Within HSE06, the In–C complex (In$_\text{Si}$–C$_\text{i}$) in c-Si (charge 0, spin 1/2, about Cs symmetry, nucleus: Si with 4 Si at 2.33 to 2.36 Å, 3.16 Å from the atom with the most spin, mean of 2 alike) (remark: sensitive to the k-mesh) is found to have a net spin on the atom (in its Voronoi cell) of 0.036 electrons, a net s spin on the atom (in its PAW sphere) of 0.004 electrons, a net p spin on the atom (in its PAW sphere) of 0.013 electrons and a net d spin on the atom (in its PAW sphere) of 0.001 electrons.